DFT results

| compound | functional | remark | Ru–V pair migration energy along [001] (Cu sites) [eV] | Ru–V pair migration energy along [1-20] (Cu sites) [eV] | Em(Ru_i) along [001], interstitial or interstitialcy [eV] | Em(Ru_i) along [1-20], interstitial or interstitialcy [eV] |
|---|---|---|---|---|---|---|
| ruthenium diffusion along the Σ5 (210)[001] symmetric tilt grain boundary in fcc copper | r²SCAN | this method missed its lab check | 0.67 | 0.83 | 1.22 | 1.53 |